DFT results

formula & symmetry & system & theory & remark & result \\
\hline
diamond-cubic Ge & - & point defect Bi_{Ge} & r²SCAN & - & Q_Bader(Bi), q = +1 0.06 e \\
rutile O2Sn & - & point defect Bi_{Sn} & r²SCAN & this charge state isn't settled & Q_Bader(Bi), q = +1 2.68 e; Q_Bader(Bi), q = -1 2.10 e \\
MgO & Fm-3m, #225 & point defect Bi_{Mg} & r²SCAN & this charge state isn't settled & Q_Bader(Bi), q = -1 0.60 e \\